Compound  Case  Method  Remark  Result
TiO$_{2}$(001) (anatase, hydroxylated, terminal OH at 4.7 nm⁻²)  C atom (in C2F3O2; bonded to 2 O and C) of the adsorbed product of the step OH* + CF3COOH → O2CCF3* + H2O, coverage 0.78 per nm²  r2SCAN on r2SCAN+rVV10 geometries  the real surface's full reconstruction is left out; the product may have lower forms  ground-state Bader charge of C 1.77 e
Si-O bond breaking by H$_{2}$PO$_{4}$⁻(aq) in SiO$_{2}$ modeled as a Si(OH)$_{2}$F-OSi(OH)$_{3}$ cluster  3 further explicit waters, etchant at 1 mol/L, associative path  r2SCAN-D4/SMD//B3LYP-D4  this method missed its lab check  maximum Gibbs energy rise from the reactants or any minimum to a later transition state at 25 °C 54.2 kJ mol⁻¹; log10 k (Eyring, per bond, k in s⁻¹, 25 °C, 1 M etchant) 3.3
an O vacancy near the interface of amorphous SiO2 on amorphous InGaZnO4 (model 2)  6.6 Å into the amorphous InGaZnO4 from interface 1, total charge 0, reaction: the O vacancy + H2 → 2 H on its cations  hybrid DFT (HSE06)  one path at one site in one model; not checked against measurements  forward activation energy 1.25 eV; activation energy of the reverse reaction 1.94 eV; reaction energy -0.69 eV
amorphous SiO2 with 4.1 Si-CH3 per nm²  C atom (in C3H6O2; bonded to 3 H and C) of reacted EtCOOH (turned into C4H9O2 (with CH3 from the slab, on Si)), coverage 0.69 per nm²  r2SCAN on r2SCAN+rVV10 geometries  one small patch, and a learned potential made the glass; other products may be lower  ground-state Bader charge of C -0.01 e; q$_{Bader}$(C) with the core hole (hole charge included) -1.12 e; core-hole-induced increase in the adsorbate's Bader electron count (overestimates CT) 0.12
Cl at the Σ17 (410)[001] symmetric tilt grain boundary in fcc Cu  substituting for Cu, 3.79 solute atoms per nm²  DFT (r2SCAN)  the solute changed the boundary's structure  d$_{min}$(Cl-Cu) 2.33 Å; q$_{Bader}$(Cl solute) -0.60 e; grain boundary expansion relative to the clean boundary, measured along the boundary normal 0.34 Å
amorphous Ga-Zn-O with Ga:Zn = 5:1  Ga atom (bonded to 5 O at 1.88 to 2.01 Å) (the lower in coupling of 2 such), defect-free, quenched sample 1  LAK on r2SCAN geometries  such values missed their lab check; a learned potential made the glass  ⁷¹Ga C_Q -16.5 MHz
bare a-InGaZnO$_{4}$  O atom (bonded to C; one of 5 alike) of intact adsorbed Mo(CO)6, coverage 0.86 per nm²  r2SCAN on r2SCAN+rVV10 geometries  one small patch, and a learned potential made the glass  ground-state Bader charge of O -1.12 e; q$_{Bader}$(O) with the core hole (hole charge included) -0.66 e; core-hole-induced increase in the adsorbate's Bader electron count (overestimates CT) 0.09; spread of initial-state O 1s binding-energy shifts over like sites (maximum minus minimum) 0.25 eV
amorphous hydrogenated silicon carbonitride (a-SiCN:H) containing 39 at.% hydrogen (Si$_{36}$N$_{22}$C$_{28}$H$_{54}$ model)  reaction Si-C + NH3 → Si-NH2 + H-C of one molecule with one Si-C bond, at one 1.9 Å bond picked as typical, with the attacked Si bonded to 1 N and 3 C, and the leaving C to 1 H and 3 Si at angles of 104°, 110° and 121° to the bond  r2SCAN+rVV10  the glass is a bond-switching model  ZPE(pre-reaction complex) − ZPE(free molecule) − ZPE(empty glass) 0.14 eV; ZPE correction to the barrier measured from the separated reactants (free gas and empty glass) -0.05 eV; ZPE correction to ΔE$_{rxn}$ (relative to the separated gas molecule and glass) 0.08 eV
gas-phase dissociative electron attachment e⁻ + SiMe2(SiH3) → SiMe2 + SiH3⁻  -  ωB97M-V//ωB97X-D3(BJ)  not checked against measurements  thermochemical onset at 0 K 0.71 eV
the gas-phase reaction SiBr3N(CH3)2 → CH3NCH2 + SiHBr3  -  ωB97M-V//PBE0-D3(BJ) in PySCF  not checked against measurements  reaction enthalpy Δ$_{r}$H at T = 298 K 169.6 kJ mol⁻¹
gas-phase dissociation SnMe3(CF3) → SnMe2(CF3) + CH3  -  r2SCAN-D4//ωB97X-D3(BJ)  not checked against measurements  BDE at 0 K 2.70 eV
amorphous In-Ga-Zn oxide (In:Ga:Zn = 5:1:6)  In atom (bonded to 5 O at 2.06 to 2.22 Å), defect-free, quenched sample 1  r2SCAN with semicore states  such values missed their lab check, which had only other elements; a learned potential made the glass  ¹¹⁵In NQCC (C_Q) -257 MHz
tetragonal (P42/nmc) ZrO2 with Al on 6.25% of the cation sites, compensating vacancies on 1.56% of the O sites and uncompensated vacancies on 1.56% of the O sites  stress-free, one quasi-random Zr30Al2O62 cell  r2SCAN+rVV10  this method missed its lab check  average clamped static dielectric constant 40.6; smallest principal static relative permittivity, strain-clamped 19.6; intermediate principal static dielectric constant at constant strain 46.2; largest principal low-frequency dielectric constant, clamped (fixed strain) 55.9
Mo (110), bare  reaction Mo(PhEt)2 → C16H19Mo* + H* (by C-H scission; Mo(PhEt)2 = bis(ethylbenzene)molybdenum) at a full inhibitor layer of butylphosphonic acid (bound by BuPO3H2 → PC4H10O3* + ½ H2; 5.9 per nm²), 1.54 nm² cell, gas at 10 Pa  transition-state theory on r2SCAN+rVV10  not checked against measurements; from a constrained structure, not a true saddle; the final products' energy is unknown; the inhibitors move aside, over an unknown barrier; with estimated vibrations  log₁₀ of the net reaction rate per surface site (s⁻¹) at 150 °C, side reactions ignored -123.8; log₁₀ of the net reaction rate per surface site (s⁻¹) at 250 °C, side reactions ignored -100.6; log₁₀ of the net reaction rate per surface site (s⁻¹) at 350 °C, side reactions ignored -84.7
c-Si  Hf$_{\mathrm{i}}$, charge +1, spin 3/2, about Td symmetry, nucleus: Si with 4 Si at 2.34 to 2.36 Å, 4.54 Å from the atom with the most spin, mean of 12 alike  DD-PBE0 on HSE06 geometries  -  integrated spin magnetization in the atom's Voronoi volume 0.016 electrons
first intermediate in the aqueous cleavage of the Ge-O bond of Ge(OH)3-OSiH3 (a cluster model of SiGe's oxide) by HF with H3O⁺  3 further explicit waters, etchant at 1 mol/L, its parts already together, associative path; at this point: adduct  ωB97M-V/SMD//B3LYP-D4  -  bond order (Wiberg) of the Ge–O linkage to the departing fragment 0.57; IAO-derived charge of the germanium center 1.77 e; partial charge on the leaving oxygen from intrinsic atomic orbital analysis -0.98 e; Ge-F Wiberg bond order (new bond) 0.48